Calculated properties

Formula & Case & Theory & Density of states within about 0.2 eV of the Fermi level [states/eV per atom] \\
\hline
NiAl$_5$ & (110) thin film, about 8 Å thick & LDA & 0.447 \\